First-principles data

formula  case  theory  remark  result
bare W(110) slab  inhibitor layer of butylsilane (bound by SiH3(nBu) → SiC4H11* + ½ H2), 1.48 nm² periodic slab model  optB88-vdW//r2SCAN+rVV10  r2SCAN+rVV10 missed its lab check on layers' densities and losses  differential reaction energy per molecule between coverages of 0 and 0.7 nm⁻² -2.39 eV; differential reaction energy per molecule between coverages of 0.7 and 1.3 nm⁻² -2.54 eV; differential reaction energy per molecule between coverages of 1.3 and 2 nm⁻² -2.51 eV; differential reaction energy per molecule between coverages of 2 and 2.7 nm⁻² -2.43 eV; differential reaction energy per molecule between coverages of 2.7 and 3.4 nm⁻² -2.85 eV; differential reaction energy per molecule between coverages of 3.4 and 4 nm⁻² -3.27 eV
unmodified copper (100)  ordered monolayer of the thiol C11H24OS (R-SH → RS* + ½ H2, R = 11-hydroxyundecyl)  r2SCAN+rVV10 on rev-vdW-DF2 geometries  not checked against measurements; without the metal adatoms that real thiolates bind; a small difference, which magnifies errors  grafting energy per additional molecule between grafting densities of 3.94 and 4.51 nm⁻² (negative = favourable) -2.1 eV; grafting energy per additional molecule between grafting densities of 4.51 and 5.26 nm⁻² (negative = favourable) -2.7 eV
bare Ru(0001) slab  inhibitor layer of 3-hexyne (bound by hexyne → C6H9* + ½ H2), 1.57 nm² periodic slab model  rev-vdW-DF2//r2SCAN+rVV10  r2SCAN+rVV10 missed its lab check on layers' densities and losses  differential reaction energy per molecule between coverages of 0 and 0.6 nm⁻² -2.88 eV; differential reaction energy per molecule between coverages of 0.6 and 1.3 nm⁻² -2.81 eV; differential reaction energy per molecule between coverages of 1.3 and 1.9 nm⁻² -2.76 eV; differential reaction energy per molecule between coverages of 1.9 and 2.5 nm⁻² -2.60 eV; differential reaction energy per molecule between coverages of 2.5 and 3.2 nm⁻² -1.09 eV; differential reaction energy per molecule between coverages of 3.2 and 3.8 nm⁻² -0.45 eV
a-SiO$_2$ (4.1 OH/nm²)  inhibitor layer of chlorotrimethylsilane (bound by SiMe3Cl + H* → SiC3H9* + HCl), 1.45 nm² periodic slab model  rev-vdW-DF2//r2SCAN+rVV10  r2SCAN+rVV10 missed its lab check on layers' densities and losses; one patch of a glass that a learned potential made; the slab has a lower form; this layer may not form  differential reaction energy per molecule between coverages of 0 and 0.7 nm⁻² -0.31 eV; differential reaction energy per molecule between coverages of 0.7 and 1.4 nm⁻² -0.31 eV; differential reaction energy per molecule between coverages of 1.4 and 2.1 nm⁻² -0.07 eV; differential reaction energy per molecule between coverages of 2.1 and 2.8 nm⁻² 0.13 eV; differential reaction energy per molecule between coverages of 2.8 and 3.4 nm⁻² 0.43 eV